* fluorite CdF2: r²SCAN compression modulus 114 GPa [observed: bulk modulus = 105.4 GPa (adiabatic)]
* LiSeO3F [C2/m, No. 12]: rVV10 compression modulus 18 GPa
* NbTaCN [Imm2, No. 44]: MACE-MPA-0 (machine-learned potential) compression modulus 341 GPa
* Ac4Se3SBr4 [I-42m, No. 121]: GGA-PBEsol compression modulus 47 GPa
* CsKRb2Na4Te4 [I4mm]: GGA-PBEsol compression modulus 17 GPa
* Li2LaYTe4 [P2/m]: GGA-PBEsol compression modulus 35 GPa
* AlRbAsH [P3m1, No. 156]: PET-OMat-S (machine-learned potential) compression modulus 32 GPa
* strontium gold phosphide SrAuP [P-6m2, No. 187]: GGA-PBEsol compression modulus 74 GPa
* Ca2RhZn3 [R-3m]: GGA-PBEsol compression modulus 76 GPa
* molybdenum niobium antimonide Mo2NbSb [P4_2/mmc, No. 131]: PET-MAD-S 1.6 (machine-learned potential) compression modulus 191 GPa
* Cd3Te2Cl2 [I213]: PET-MAD-S 1.6 (machine-learned potential) compression modulus 14 GPa
* V-Pd compound V2Pd [Fmmm, No. 69]: GGA-PBEsol compression modulus 213 GPa